Compound & Case & Theory & Remark & Enthalpy change of the reaction at 298 K [eV] \\
\hline
the reaction RuH2(PF3)4(g) + 1/8 chd(g) → Ru(s) + 4 PF3(g) + 3/4 CH4(g) & chd: 1,3-cyclohexadiene & ωB97M(2) with measured sublimation enthalpies & the same calculation in ωB97M-V missed its lab check & 1.81 \\
the reaction 2 MoOF4(g) + 3/4 Si2H6(g) → Mo(s) + MoO2F2(g) + 3/2 SiF4(g) + 9/4 H2(g) & - & ωB97M-V with measured sublimation enthalpies & this method missed its lab check & -7.94 \\